Computed values

crystal, case, method, remark, calculated band center of the As s-derived in-gap state above the valence band edge [eV], "calculated bottom of the As s in-gap level, above E_VBM [eV]", "calculated upper limit of the As s impurity level in the bandgap, referenced to the VBM [eV]", occupation fraction of the As s-derived gap state [%], arsenic share of the arsenic s level in the band gap [%]
"In2O3 (cubic, Ia-3) with a substitutional As content of 9.5×10²⁰/cm³ (3.12% of In lattice sites)", "dopants: neutral and periodic, site neighbors: 6 O, lattice: undoped r2SCAN, site symmetry: 1, SOC: off", HSE06 on r2SCAN geometries, "not checked against measurements; another form is close in energy, and other methods may prefer it", 1.52, 1.52, 1.52, 100, 27